Simulation summary

LAK on r²SCAN geometries run on low-density amorphous InGaZnO4 (4.75 g/cm³), H atom (neighbours Zn at 1.74 Å (which has 3 O), In at 1.77 Å (3 O); nearest O at 2.77 and 3.02 Å) at an O vacancy holding one H (charge +1; as H on metal; the missing O was bonded to 1 In, 1 Ga and 1 Zn; nearest metals In at 2.0 Å, Zn at 2.0 Å, Ga at 3.4 Å, In at 3.6 Å and Zn at 4.1 Å) (remark: such values missed their lab check, which had only other elements; a learned potential made the glass) finished: ²H quadrupole coupling constant C_Q = 0.076 MHz, asymmetry parameter η of the electric field gradient tensor = 0.20